Within PBE+U, Cr2Si2O7 (#12) is found to have a length of lattice vector a of 6.239 angstrom, a length of lattice vector b of 8.396 angstrom, a unit-cell parameter c of 4.683 angstrom and an interaxial angle β in the conventional cell of 101.5 degrees.

Within PBEsol, Zn6SeS2Te3 (#157) is found to have an enthalpy of formation of -0.53 eV per atom.

A nanosheet of WMoTe4 (ε_biax = +1.2% in plane) was studied in PBE, where its strain-induced change in total energy equals 2.874 meV/atom and its mean normal membrane stress (tension positive) equals 1.178 N/m.

Within GFN1-xTB (tight binding), Ni8GeSi7 (Pm) (remark: doubtful: it relaxed to a cell whose proportions differ from the given one's by over 8%) is found to have a Hill shear modulus of 24.93 GPa and a Hill-averaged Young's modulus of 68.68 GPa.